Simulation summary

Crystal, Symmetry, Method, Result
Nb2NiZn3, No. 194, DFT (r2SCAN), unscreened plasma energy of free electrons 3.25 eV; least unscreened plasma energy over polarisations 3.17 eV; lowest plasmon 16.64 eV; plasmonic quality −ε1/ε2 at 633 nm 0.06; sunlight absorbed by an opaque piece 39 %; daylight through a 10 nm film 22 %
SrPd2Bi3, C2/m, r²SCAN+rVV10, unscreened plasma energy of free electrons 3.32 eV; least unscreened plasma energy over polarisations 2.38 eV; lowest plasmon 12.25 eV; plasmonic quality −ε1/ε2 at 633 nm 0.39; sunlight absorbed by an opaque piece 37 %; daylight through a 10 nm film 27 %
Ti3IrC, No. 74, DFT (r2SCAN), unscreened plasma energy of free electrons 3.42 eV; least unscreened plasma energy over polarisations 3.27 eV; lowest plasmon 11.35 eV; sunlight absorbed by an opaque piece 48 %; daylight through a 10 nm film 26 %; width of hyperbolic range 0.00 eV
Zr4TaRu5, P4/mmm, DFT (r2SCAN), unscreened plasma energy of free electrons 4.17 eV; least unscreened plasma energy over polarisations 3.66 eV; lowest plasmon 12.01 eV; sunlight absorbed by an opaque piece 44 %; daylight through a 10 nm film 20 %; width of hyperbolic range 0.00 eV
LaNiCu, P-6m2, DFT (r2SCAN), unscreened plasma energy of free electrons 3.99 eV; least unscreened plasma energy over polarisations 3.67 eV; lowest plasmon 11.30 eV; plasmonic quality −ε1/ε2 at 633 nm 0.15; sunlight absorbed by an opaque piece 40 %; daylight through a 10 nm film 21 %
ZrTiCS, P-6m2, DFT (r2SCAN), unscreened plasma energy of free electrons 2.80 eV; least unscreened plasma energy over polarisations 2.00 eV; lowest plasmon 9.04 eV; sunlight absorbed by an opaque piece 48 %; daylight through a 10 nm film 39 %; width of hyperbolic range 0.00 eV
Y6Cu5Ag, Cmmm, DFT (r2SCAN), unscreened plasma energy of free electrons 4.90 eV; least unscreened plasma energy over polarisations 4.78 eV; lowest plasmon 11.95 eV; plasmonic quality −ε1/ε2 at 633 nm 0.57; sunlight absorbed by an opaque piece 38 %; daylight through a 10 nm film 51 %
Lu3Pd2Ga9, No. 71, DFT (r2SCAN), unscreened plasma energy of free electrons 2.94 eV; least unscreened plasma energy over polarisations 2.69 eV; lowest plasmon 14.84 eV; sunlight absorbed by an opaque piece 40 %; daylight through a 10 nm film 14 %; width of hyperbolic range 0.00 eV
V2Ru3Ir3, No. 6, DFT (r2SCAN), unscreened plasma energy of free electrons 4.18 eV; least unscreened plasma energy over polarisations 3.81 eV; lowest plasmon 11.08 eV; sunlight absorbed by an opaque piece 33 %; daylight through a 10 nm film 7 %; width of hyperbolic range 0.00 eV
Sr2PdPt4As3, No. 115, DFT (r2SCAN), unscreened plasma energy of free electrons 3.95 eV; least unscreened plasma energy over polarisations 2.87 eV; lowest plasmon 13.81 eV; sunlight absorbed by an opaque piece 48 %; daylight through a 10 nm film 30 %; width of hyperbolic range 0.00 eV
Sr2Ir3ZnSn4, No. 115, DFT (r2SCAN), unscreened plasma energy of free electrons 4.07 eV; least unscreened plasma energy over polarisations 2.60 eV; lowest plasmon 13.55 eV; plasmonic quality −ε1/ε2 at 633 nm 0.24; sunlight absorbed by an opaque piece 38 %; daylight through a 10 nm film 32 %
Ti3W3B4, No. 38, DFT (r2SCAN), unscreened plasma energy of free electrons 3.99 eV; least unscreened plasma energy over polarisations 3.09 eV; lowest plasmon 23.27 eV; sunlight absorbed by an opaque piece 44 %; daylight through a 10 nm film 19 %; width of hyperbolic range 0.00 eV
Ta4Pd3Te16, No. 12, r²SCAN+rVV10, unscreened plasma energy of free electrons 1.90 eV; least unscreened plasma energy over polarisations 0.84 eV; lowest plasmon 18.35 eV; sunlight absorbed by an opaque piece 51 %; daylight through a 10 nm film 33 %; width of hyperbolic range 0.00 eV
Mo2Rh2Pt, No. 15, DFT (r2SCAN), unscreened plasma energy of free electrons 3.72 eV; least unscreened plasma energy over polarisations 3.45 eV; lowest plasmon 10.57 eV; plasmonic quality −ε1/ε2 at 633 nm 0.02; sunlight absorbed by an opaque piece 32 %; daylight through a 10 nm film 9 %
CaCuZn11, No. 12, DFT (r2SCAN), unscreened plasma energy of free electrons 6.25 eV; least unscreened plasma energy over polarisations 5.72 eV; lowest plasmon 11.84 eV; plasmonic quality −ε1/ε2 at 633 nm 0.57; sunlight absorbed by an opaque piece 24 %; daylight through a 10 nm film 15 %
Cu3Co3Se8, No. 166, DFT (r2SCAN), unscreened plasma energy of free electrons 2.75 eV; lowest plasmon 4.49 eV; width of clear window above plasmon 0.00 eV; sunlight absorbed by an opaque piece 52 %; daylight through a 10 nm film 27 %; width of hyperbolic range 0.00 eV